glassy La40O60, Nb substituting for La, arithmetic mean over sites
functional: HSE06 hybrid DFT
remark: this method failed its lab check; a learned potential made the glass
(2+/+) charge transition level above the VBM: 3.80 eV
(2+/+) charge transition level below the CBM: 0.96 eV
(+/0) charge transition level above the VBM: 3.87 eV
(+/0) charge transition level below the CBM: 0.89 eV
(0/-) charge transition level above the VBM: 4.15 eV
(0/-) charge transition level below the CBM: 0.61 eV

glassy Si33.33O66.67, interstitial Co atom, arithmetic mean over sites
functional: HSE06 hybrid DFT
remark: this method failed its lab check; a learned potential made the glass; HSE06 spreads holes too much in silica
(2+/+) charge transition level above the VBM: 2.37 eV
(2+/+) charge transition level below the CBM: 5.12 eV
(+/0) charge transition level above the VBM: 5.37 eV
(+/0) charge transition level below the CBM: 2.13 eV

glassy Si36.36O45.45N18.18, missing O atom, arithmetic mean over sites
functional: HSE06 hybrid DFT
remark: this method failed its lab check in oxides; a learned potential made the glass; HSE06 spreads holes too much in silica
(2+/+) charge transition level above the VBM: 1.14 eV
(2+/+) charge transition level below the CBM: 4.31 eV
(+/0) charge transition level above the VBM: 0.30 eV
(+/0) charge transition level below the CBM: 5.15 eV
(0/-) charge transition level above the VBM: 4.75 eV
(0/-) charge transition level below the CBM: 0.70 eV

amorphous HfO2, Au on Hf's site, mean over sites
functional: HSE06 hybrid DFT
remark: this method failed its lab check; a learned potential made the glass
(0/-) charge transition level above the VBM: 0.91 eV
(0/-) charge transition level below the CBM: 4.71 eV
(-/2-) charge transition level above the VBM: 2.94 eV
(-/2-) charge transition level below the CBM: 2.68 eV
(2-/3-) charge transition level above the VBM: 2.65 eV
(2-/3-) charge transition level below the CBM: 2.97 eV

glassy In40O60, Ru substituting for In, arithmetic mean over sites
functional: r2SCAN meta-GGA
remark: the same calculation in HSE06 failed its lab check; a learned potential made the glass
(3+/2+) charge transition level above the VBM: -0.03 eV
(2+/+) charge transition level above the VBM: 1.11 eV
(+/0) charge transition level above the VBM: 1.88 eV
(+/-) charge transition level above the VBM: 2.21 eV

glassy Zr16.67Si16.67O66.67, H substituting for O, arithmetic mean over sites
functional: r2SCAN meta-GGA
remark: the same calculation in HSE06 failed its lab check; a learned potential made the glass
(+/0) charge transition level above the VBM: 3.87 eV
(0/-) charge transition level above the VBM: 3.82 eV
(+/-) charge transition level above the VBM: 3.84 eV

glassy La18.18Si18.18O63.64, C substituting for Si, arithmetic mean over sites
functional: HSE06 hybrid DFT
remark: this method failed its lab check; a learned potential made the glass
(0/-) charge transition level above the VBM: 5.00 eV
(0/-) charge transition level below the CBM: 0.84 eV
(-/2-) charge transition level above the VBM: 3.14 eV
(-/2-) charge transition level below the CBM: 2.70 eV
(0/2-) charge transition level above the VBM: 4.07 eV
(0/2-) charge transition level below the CBM: 1.77 eV

glassy Hf16.67Si16.67O66.67, Nb substituting for Hf, arithmetic mean over sites
functional: HSE06 hybrid DFT
remark: this method failed its lab check; a learned potential made the glass
(+/0) charge transition level above the VBM: 3.86 eV
(+/0) charge transition level below the CBM: 2.08 eV
(0/-) charge transition level above the VBM: 4.84 eV
(0/-) charge transition level below the CBM: 1.10 eV